Calculated properties

Calculations on orthorhombic perovskite SrPbO₃ with HSE06 (on a learned potential's structures, which DFT didn't relax again where its forces were small, with any size correction from that potential's own relaxations, and in HSE06's lattice) (remark: here with no correction for the supercell's size) yield a HSE06-calculated migration energy E_m of Cu_i along the easiest route of 0.457 eV.

With a search for hops corrected in HSE06 (with a learned potential, which alone relaxed some or all structures), we obtain for Y2Si2O7 (P21/m) (ion: Cu, by: interstitial, directions: 1) a HSE06-calculated migration energy E_m of Cu_i along the easiest route of 0.87 eV.

Calculations on orthorhombic CaSnO₃ (ion: Cu, by: interstitial, directions: 1) with a search for hops corrected in HSE06 (with a learned potential, which alone relaxed some or all structures) yield a HSE06-calculated migration energy E_m of Cu_i along the easiest route of 0.525 eV.

With a search for hops corrected in HSE06 (with a learned potential, which alone relaxed some or all structures), we obtain for Sc₃IrO₆ (R3̄, no. 148) a HSE06-calculated migration energy E_m of Cu_i along the easiest route of 0.976 eV.

With HSE06 (on a learned potential's structures, which DFT didn't relax again where its forces were small, with any size correction from that potential's own relaxations, and in HSE06's lattice), we obtain for Ni2Mo3O8 (P63mc) a HSE06-calculated migration energy E_m of Cu_i along the easiest route of 1.183 eV.

Calculations on TiV₂O₄ (Fd3̄m, no. 227) (ion: Cu, by: interstitial, directions: 1) with a search for hops corrected in HSE06 (with a learned potential, which alone relaxed some or all structures) yield a HSE06-calculated migration energy E_m of Cu_i along the easiest route of 0.11 eV.

Calculations on orthorhombic LaScO3 (Pnma) (ion: Cu, by: interstitial, directions: 1) with a search for hops corrected in HSE06 (with a learned potential, which alone relaxed some or all structures) yield a HSE06-calculated migration energy E_m of Cu_i along the easiest route of 0.41 eV.

With HSE06 (on a learned potential's structures, which DFT didn't relax again where its forces were small, with any size correction from that potential's own relaxations, and in HSE06's lattice), we obtain for MgVO₃ (Cmcm, no. 63) (remark: here with no correction for the supercell's size) a HSE06-calculated migration energy E_m of Cu_i along the easiest route of 0.165 eV.

Calculations on YTiNbO₆ (P2₁/c, no. 14) with a search for hops corrected in HSE06 (with a learned potential, which alone relaxed some or all structures) yield a HSE06-calculated migration energy E_m of Cu_i along the easiest route of 0.746 eV.